According to binary-encounter-Bethe (BEB) theory on Hartree-Fock orbitals with an ωB97M-V threshold, gaseous TiCl(OMe) (name: chloro(methoxo)titanium) (remark: not checked against measurements; Hartree-Fock's electronic state may differ from DFT's) has an electron-impact ionization rate coefficient (Maxwellian electrons, kT = 2 eV) of 3.8e-16 m³/s, an electron-impact ionization rate coefficient (Maxwellian electrons, kT = 3 eV) of 2.6e-15 m³/s, an electron-impact ionization rate coefficient (Maxwellian electrons, kT = 5 eV) of 1.6e-14 m³/s and an electron-impact ionization rate coefficient (Maxwellian electrons, kT = 10 eV) of 7.8e-14 m³/s.
According to binary-encounter-Bethe (BEB) theory on Hartree-Fock orbitals with an ωB97M-V threshold, gaseous PCl2(SMe) (name: dichloro(methanethiolato)phosphine) (remark: not checked against measurements) has an electron-impact ionization rate coefficient (Maxwellian electrons, kT = 2 eV) of 4.6e-16 m³/s, an electron-impact ionization rate coefficient (Maxwellian electrons, kT = 3 eV) of 3.6e-15 m³/s, an electron-impact ionization rate coefficient (Maxwellian electrons, kT = 5 eV) of 2.3e-14 m³/s and an electron-impact ionization rate coefficient (Maxwellian electrons, kT = 10 eV) of 1.1e-13 m³/s.
According to binary-encounter-Bethe (BEB) theory on Hartree-Fock orbitals with an ωB97M-V threshold, gaseous RhClBr (name: bromochlororhodium) (remark: not checked against measurements; Hartree-Fock's electronic state may differ from DFT's) has an electron-impact ionization rate coefficient (Maxwellian electrons, kT = 2 eV) of 3.5e-16 m³/s, an electron-impact ionization rate coefficient (Maxwellian electrons, kT = 3 eV) of 2.9e-15 m³/s, an electron-impact ionization rate coefficient (Maxwellian electrons, kT = 5 eV) of 1.8e-14 m³/s and an electron-impact ionization rate coefficient (Maxwellian electrons, kT = 10 eV) of 8.9e-14 m³/s.
At the binary-encounter-Bethe (BEB) theory on Hartree-Fock orbitals with an ωB97M-V threshold level, gaseous PdMe2 (name: dimethylpalladium) (remark: not checked against measurements; Hartree-Fock's electronic state may differ from DFT's) shows an electron-impact ionization rate coefficient (Maxwellian electrons, kT = 2 eV) of 4.6e-16 m³/s, an electron-impact ionization rate coefficient (Maxwellian electrons, kT = 3 eV) of 3.1e-15 m³/s, an electron-impact ionization rate coefficient (Maxwellian electrons, kT = 5 eV) of 1.8e-14 m³/s and an electron-impact ionization rate coefficient (Maxwellian electrons, kT = 10 eV) of 8.7e-14 m³/s.
According to binary-encounter-Bethe (BEB) theory on Hartree-Fock orbitals with an ωB97M-V threshold, gaseous SeO2Br (name: bromodioxoselenium) (remark: not checked against measurements; its ionization threshold is unsure) has an electron-impact ionization rate coefficient (Maxwellian electrons, kT = 2 eV) of 1.1e-16 m³/s, an electron-impact ionization rate coefficient (Maxwellian electrons, kT = 3 eV) of 1.2e-15 m³/s, an electron-impact ionization rate coefficient (Maxwellian electrons, kT = 5 eV) of 9.2e-15 m³/s and an electron-impact ionization rate coefficient (Maxwellian electrons, kT = 10 eV) of 5.4e-14 m³/s.
According to binary-encounter-Bethe (BEB) theory on Hartree-Fock orbitals with an ωB97M-V threshold, gaseous Ru(MeCp)(dmpd) (name: (2,4-dimethylpentadienyl)(methylcyclopentadienyl)ruthenium) (remark: not checked against measurements; Hartree-Fock's electronic state may differ from DFT's) has an electron-impact ionization rate coefficient (Maxwellian electrons, kT = 2 eV) of 1.8e-15 m³/s, an electron-impact ionization rate coefficient (Maxwellian electrons, kT = 3 eV) of 1e-14 m³/s, an electron-impact ionization rate coefficient (Maxwellian electrons, kT = 5 eV) of 5.5e-14 m³/s and an electron-impact ionization rate coefficient (Maxwellian electrons, kT = 10 eV) of 2.6e-13 m³/s.
According to binary-encounter-Bethe (BEB) theory on Hartree-Fock orbitals with an ωB97M-V threshold, gaseous RuMe3 (name: trimethylruthenium) (remark: not checked against measurements; Hartree-Fock's electronic state may differ from DFT's) has an electron-impact ionization rate coefficient (Maxwellian electrons, kT = 2 eV) of 5.8e-16 m³/s, an electron-impact ionization rate coefficient (Maxwellian electrons, kT = 3 eV) of 3.9e-15 m³/s, an electron-impact ionization rate coefficient (Maxwellian electrons, kT = 5 eV) of 2.3e-14 m³/s and an electron-impact ionization rate coefficient (Maxwellian electrons, kT = 10 eV) of 1.1e-13 m³/s.
According to binary-encounter-Bethe (BEB) theory on Hartree-Fock orbitals with an ωB97M-V threshold, gaseous SiHFClI (name: chlorofluoroiodosilane) (remark: not checked against measurements) has an electron-impact ionization rate coefficient (Maxwellian electrons, kT = 2 eV) of 3.6e-16 m³/s, an electron-impact ionization rate coefficient (Maxwellian electrons, kT = 3 eV) of 2.9e-15 m³/s, an electron-impact ionization rate coefficient (Maxwellian electrons, kT = 5 eV) of 1.8e-14 m³/s and an electron-impact ionization rate coefficient (Maxwellian electrons, kT = 10 eV) of 8.7e-14 m³/s.
According to binary-encounter-Bethe (BEB) theory on Hartree-Fock orbitals with an ωB97M-V threshold, gaseous SnCpMe3 (name: (cyclopentadienyl)trimethyltin) (remark: not checked against measurements) has an electron-impact ionization rate coefficient (Maxwellian electrons, kT = 2 eV) of 9.6e-16 m³/s, an electron-impact ionization rate coefficient (Maxwellian electrons, kT = 3 eV) of 6.3e-15 m³/s, an electron-impact ionization rate coefficient (Maxwellian electrons, kT = 5 eV) of 3.6e-14 m³/s and an electron-impact ionization rate coefficient (Maxwellian electrons, kT = 10 eV) of 1.7e-13 m³/s.
According to binary-encounter-Bethe (BEB) theory on Hartree-Fock orbitals with an ωB97M-V threshold, gaseous InFBr2 (name: dibromofluoroindium) (remark: not checked against measurements) has an electron-impact ionization rate coefficient (Maxwellian electrons, kT = 2 eV) of 2.1e-16 m³/s, an electron-impact ionization rate coefficient (Maxwellian electrons, kT = 3 eV) of 2.1e-15 m³/s, an electron-impact ionization rate coefficient (Maxwellian electrons, kT = 5 eV) of 1.5e-14 m³/s and an electron-impact ionization rate coefficient (Maxwellian electrons, kT = 10 eV) of 7.9e-14 m³/s.
At the binary-encounter-Bethe (BEB) theory on Hartree-Fock orbitals with an ωB97M-V threshold level, gaseous SiH2(NEt2) (name: (diethylamido)dihydridosilicon) (remark: not checked against measurements) shows an electron-impact ionization rate coefficient (Maxwellian electrons, kT = 2 eV) of 7.9e-16 m³/s, an electron-impact ionization rate coefficient (Maxwellian electrons, kT = 3 eV) of 4.4e-15 m³/s, an electron-impact ionization rate coefficient (Maxwellian electrons, kT = 5 eV) of 2.4e-14 m³/s and an electron-impact ionization rate coefficient (Maxwellian electrons, kT = 10 eV) of 1.2e-13 m³/s.
According to binary-encounter-Bethe (BEB) theory on Hartree-Fock orbitals with an ωB97M-V threshold, gaseous SiEt4 (name: tetraethylsilane) (remark: not checked against measurements) has an electron-impact ionization rate coefficient (Maxwellian electrons, kT = 2 eV) of 5.9e-16 m³/s, an electron-impact ionization rate coefficient (Maxwellian electrons, kT = 3 eV) of 4.9e-15 m³/s, an electron-impact ionization rate coefficient (Maxwellian electrons, kT = 5 eV) of 3.3e-14 m³/s and an electron-impact ionization rate coefficient (Maxwellian electrons, kT = 10 eV) of 1.8e-13 m³/s.
According to binary-encounter-Bethe (BEB) theory on Hartree-Fock orbitals with an ωB97M-V threshold, gaseous CuCp(thf) (name: (cyclopentadienyl)(tetrahydrofuran)copper) (remark: not checked against measurements; Hartree-Fock's electronic state may differ from DFT's) has an electron-impact ionization rate coefficient (Maxwellian electrons, kT = 2 eV) of 1.7e-15 m³/s, an electron-impact ionization rate coefficient (Maxwellian electrons, kT = 3 eV) of 8.1e-15 m³/s, an electron-impact ionization rate coefficient (Maxwellian electrons, kT = 5 eV) of 3.8e-14 m³/s and an electron-impact ionization rate coefficient (Maxwellian electrons, kT = 10 eV) of 1.7e-13 m³/s.
At the binary-encounter-Bethe (BEB) theory on Hartree-Fock orbitals with an ωB97M-V threshold level, gaseous TaCl(OH) (name: chloro(hydroxo)tantalum) (remark: not checked against measurements; Hartree-Fock's electronic state may differ from DFT's; a ground state's spin is unsure) shows an electron-impact ionization rate coefficient (Maxwellian electrons, kT = 2 eV) of 6.9e-16 m³/s, an electron-impact ionization rate coefficient (Maxwellian electrons, kT = 3 eV) of 4e-15 m³/s, an electron-impact ionization rate coefficient (Maxwellian electrons, kT = 5 eV) of 2e-14 m³/s and an electron-impact ionization rate coefficient (Maxwellian electrons, kT = 10 eV) of 8.5e-14 m³/s.
According to binary-encounter-Bethe (BEB) theory on Hartree-Fock orbitals with an ωB97M-V threshold, gaseous AlCl(OSiMe3) (name: chloro(trimethylsiloxo)aluminium) (remark: not checked against measurements) has an electron-impact ionization rate coefficient (Maxwellian electrons, kT = 2 eV) of 4.7e-16 m³/s, an electron-impact ionization rate coefficient (Maxwellian electrons, kT = 3 eV) of 3.6e-15 m³/s, an electron-impact ionization rate coefficient (Maxwellian electrons, kT = 5 eV) of 2.4e-14 m³/s and an electron-impact ionization rate coefficient (Maxwellian electrons, kT = 10 eV) of 1.3e-13 m³/s.
According to binary-encounter-Bethe (BEB) theory on Hartree-Fock orbitals with an ωB97M-V threshold, gaseous GaMeBr2 (name: dibromo(methyl)gallium) (remark: not checked against measurements) has an electron-impact ionization rate coefficient (Maxwellian electrons, kT = 2 eV) of 3.8e-16 m³/s, an electron-impact ionization rate coefficient (Maxwellian electrons, kT = 3 eV) of 3.2e-15 m³/s, an electron-impact ionization rate coefficient (Maxwellian electrons, kT = 5 eV) of 2.1e-14 m³/s and an electron-impact ionization rate coefficient (Maxwellian electrons, kT = 10 eV) of 1e-13 m³/s.